* the gas-phase protolysis Nb(NH2)Cl4 + NH3 → Nb(NH2)2Cl3 + HCl: ωB97X-D3(BJ) internuclear separation of the reacting Nb–Cl bond in the first reactant 2.27 Å, Nb-Cl Mayer BO (reacting bond, reactant 1) 1.09, Hirshfeld charge of Nb in the first reactant 0.77 e, length of the hydrogen–nitrogen bond that reacts in the second reactant 1.01 Å, Mayer bond order in reactant 2 of the H–N bond involved in the reaction 1.00
* prereaction complex for the ligand exchange Nb(CH3)3Cl2(g) + SiH3N(CH3)2(g) → Nb(N(CH3)2)(CH3)3Cl(g) + SiH3Cl(g), singlet state: ωB97X-D3(BJ) distance between the Nb and Cl atoms whose bond is broken in the reaction 2.36 Å, bond order (Mayer) of the Nb–Cl bond broken on going from reactants to products 0.95, distance between the Si and N atoms whose bond is broken in the reaction 1.80 Å, bond order (Mayer) of the Si–N bond broken on going from reactants to products 0.83, niobium–nitrogen distance for the bond that the reaction forms 2.44 Å, Mayer bond index of the Nb-N bond that the reaction creates 0.29